| formula | symmetry | case | theory | remark | vacuum work function [eV] |
|---|---|---|---|---|---|
| BaBi₂Sn | - | slab cut parallel to the (001) plane, about 9 Å thick (on the ordered crystal's own axes) | DFT-PBEsol | - | 3.9 |
| monoclinic Mo₈TaW₂ | C2/m, #12 | (0 0 1) surface, 11.9 Å film | optPBE-vdW | - | 4.2 |
| Ag₄In₅ | - | slab cut parallel to the (100) plane, about 10 Å thick, with Au for the outermost In | hybrid DFT (HSE06) | doubtful: the cells may differ in a second way, such as a distortion that only some of them made, so their differences needn't come from the stated change | 4.2 |
| tetragonal GeTh₂ | I4/mcm, #140 | (1 0 1) surface, 4.6 Å film | DFT-PBEsol | - | 3.4 |
| tetragonal AgMnZn | P4/nmm, #129 | (1 0 0) surface, 4.2 Å film | DFT-PBEsol | doubtful: the cell's symmetry or starting geometry may have kept it from a lower structure | 3.9 |
| orthorhombic AgBaMg | Pnma, #62 | (0 0 1) surface, 13.5 Å film | DFT (r2SCAN) | - | 2.2 |
| PtV₈ | - | slab cut parallel to the (101) plane, about 11 Å thick ({310} on the underlying cubic axes), with Ta for the outermost V | vdW-DF2 | - | 4.2 |
| AuCuPd₂Sn₄ | - | slab cut parallel to the (101̄0) plane, about 11 Å thick | hybrid DFT (HSE06) | - | 4.3 |